optB86b-vdW on r2SCAN geometries run on Al₃Sc (Pm3̄m), Rh in solid solution, chemical-potential range limited by precipitation of the pure elements or by vacancies forming spontaneously, without other compounds as competing phases (remark: the same calculation in r2SCAN missed its lab check) finished: equilibrium activation energy for diffusion by the Al vacancy mechanism, relative to its most stable site (Al-rich limit) = 3.16 eV, Q (V_Al mechanism, equilibrium, Sc-rich, from the most stable site) = 2.52 eV
PBEsol on r2SCAN geometries run on CuAl₂ (I4/mcm), Li in solid solution, chemical-potential range limited by precipitation of the pure elements or by vacancies forming spontaneously, without other compounds as competing phases (remark: the same calculation in r2SCAN missed its lab check; this route is in doubt) finished: Q (V_Al mechanism, equilibrium, Cu-rich, from the most stable site) = 1.71 eV, equilibrium activation energy for diffusion by the Al vacancy mechanism, relative to its most stable site (Al-rich limit) = 1.98 eV